DFT results

| compound | symmetry | case | theory | remark | surface energy [J/m²] | experiment |
|---|---|---|---|---|---|---|
| CoCuSi<sub>2</sub> (100) | Pmn2<sub>1</sub>, no. 31 | 8.5 Å film | PET-OMat-S (machine-learned potential) | - | 1.55 | - |
| YNbO<sub>4</sub> (001) | P2/c, no. 13 | 8.0 Å film | DFT-LDA | doubtful: it includes the strain energy of another functional's geometry | 1.48 | - |
| Sc<sub>2</sub>V (11-20) | P-6m2, no. 187 | 7.0 Å film | DFT (PBEsol) | - | 1.62 | - |
| NaCl-type YbS (001) | - | 14.1 Å film | DFT (PBE) | - | 0.54 | - |
| PdAuSn2 | P-3m1 | (11-20) surface, 6.2 Å film | DFT (PBEsol) | - | 0.96 | - |
| Co3Ge2 | P-6m2 | (11-20) surface, 7.9 Å film | DFT (PBE) | - | 1.42 | - |
| MgCdS<sub>2</sub> (11-20) | P3m1, no. 156 | 8.2 Å film | LAK | doubtful: it includes the strain energy of another functional's geometry | 0.57 | - |
| B1 HfC (001) | - | 7.0 Å film | DFT (PBEsol) | - | 2.00 | HfC (phase not stated): mean surface energy 2.13 J/m² (1723 K, multiphase equilibrium) |
| YLiSi (10-10) | P-62m, no. 189 | 6.0 Å film | PET-OMAD-S (machine-learned potential) | - | 1.39 | - |
| RhCo (11-20) | P-6m2, no. 187 | 3.9 Å film | DFT (PBEsol) | - | 2.71 | - |
| Hf<sub>3</sub>AlN (110) | Cmcm, no. 63 | 9.5 Å film | RPBE | doubtful: it includes the strain energy of another functional's geometry | 2.17 | - |
| L12-ordered PtFe<sub>3</sub> (111) | - | 4.3 Å film | DFT (PBE) | - | 1.89 | - |
| La<sub>2</sub>Sb (100) | I4/mmm, no. 139 | 9.3 Å film | DFT (PBEsol) | doubtful: it includes the strain energy of another functional's geometry | 1.02 | - |
| CrSi | P213 | (001) surface, 6.8 Å film | DFT-LDA | doubtful | 2.51 | - |
| In<sub>2</sub>AlP<sub>2</sub>Sb (010) | Imm2, no. 44 | 4.3 Å film | DFT (PBE) | - | 0.43 | - |
| rutile VO2 | P42/mnm | (100) surface, 9.1 Å film | DFT (PBEsol) | - | 0.71 | - |